Simulation summary

| compound | space group | case | theory | remark | V/N [Å^3/atom] |
|---|---|---|---|---|---|
| RbLi2Bi | Pmmn | - | r2SCAN meta-GGA | - | 31 |
| AcRhH6 | R-3m | (0001) plane strained biaxially by -2% | HSE06 hybrid DFT | - | 10 |
| CaNiSe2 | Cmcm | - | HSE06 hybrid DFT | - | 23 |
| TlAsF6 | R-3 | - | r2SCAN meta-GGA | doubtful: two programs disagree under PBEsol | 15 |
| Ag2Cu3Al2 | C2/m | -2% uniaxial strain along [001] | r2SCAN meta-GGA | - | 14 |
| Mo4ZnGeC2 | P-6m2 | - | DFT-LDA | - | 13 |
| Hf4TaNbC6 | C2/m | - | PET-OMat-S (machine-learned potential) | - | 12 |
| Cd4SnS5 | I4/mmm | - | rev-vdW-DF2 | - | 22 |